{"formula": "orthorhombic MgPbSe2", "sg": "Pmn2_1", "xc": "PBEsol", "remark": "without LO-TO splitting", "highest phonon wavenumber at q = 0 (without LO–TO splitting) [cm^-1]": 278}
{"formula": "AgInC4N4", "sg": "P-43m", "xc": "r2SCAN", "volume per atom [Å^3/atom]": 26.3}
{"formula": "Sn3Ge8Si", "sg": "P3m1", "xc": "optB88-vdW", "shear modulus (VRH average) [GPa]": 31.19, "E_VRH [GPa]": 77.13, "second-order elastic constant C11 [GPa]": 92.41, "second-order elastic constant C12 [GPa]": 33.21, "second-order elastic constant C13 [GPa]": 18.40, "second-order elastic constant C33 [GPa]": 114.2}
{"formula": "trigonal CdZn3Se2Te2", "sg": "P3m1", "xc": "PBEsol", "second-order elastic constant C44 [GPa]": 17.27, "VRH Poisson's ratio": 0.325, "aggregate compressional wave velocity VP [km s⁻¹]": 3.736, "polycrystalline transverse sound velocity [km s⁻¹]": 1.901, "θD from the mean sound velocity [K]": 212.7}